Calculated properties

monoclinic MnPtCu₄ in #12
functional: r2SCAN
Mn-site μ_spin magnitude (incl. SOC): 3.96 Bohr magnetons

monoclinic K₂SrNpSe₄ in #10
functional: r2SCAN+rVV10
Np-site μ_spin magnitude (incl. SOC): 2.90 Bohr magnetons

orthorhombic NpPu₂F₁₁ in #72
functional: r2SCAN+U
Np-site μ_spin magnitude (incl. SOC): 2.54 Bohr magnetons
Pu-site μ_spin magnitude (incl. SOC): 3.77 Bohr magnetons
net spin magnetisation including spin-orbit coupling: 11.54 μB per formula unit

RbOsH2Cl8 in P-1
functional: r2SCAN+rVV10
Os-site μ_spin magnitude (incl. SOC): 1.54 Bohr magnetons

BaSnRuO6 in P-31c
functional: r2SCAN
Ru-site μ_spin magnitude (incl. SOC): 0.96 Bohr magnetons

HgMo(SO4)2 in R-3
functional: r2SCAN+U
Hg-site μ_spin magnitude (incl. SOC): 0.40 Bohr magnetons
Mo-site μ_spin magnitude (incl. SOC): 1.80 Bohr magnetons

NiWO4 in C2/m
functional: r2SCAN+U
Ni-site μ_spin magnitude (incl. SOC): 1.70 Bohr magnetons
net spin magnetisation including spin-orbit coupling: 2.00 μB per formula unit

monoclinic HgCoV₂O₇ in #5
functional: r2SCAN+U
Co-site μ_spin magnitude (incl. SOC): 2.61 Bohr magnetons

monoclinic K₂BiNpS₄ in #10
functional: r2SCAN+rVV10
Np-site μ_spin magnitude (incl. SOC): 3.51 Bohr magnetons

tetragonal FePd₅Au₂ in #139
functional: r2SCAN
Fe-site μ_spin magnitude (incl. SOC): 3.59 Bohr magnetons
net spin magnetisation including spin-orbit coupling: 4.27 μB per formula unit

monoclinic Rb₂LaPuTe₄ in #10
functional: r2SCAN+rVV10
Pu-site μ_spin magnitude (incl. SOC): 4.80 Bohr magnetons
net spin magnetisation including spin-orbit coupling: 4.87 μB per formula unit

hexagonal CeHTe in #194
functional: r2SCAN
Ce-site μ_spin magnitude (incl. SOC): 0.93 Bohr magnetons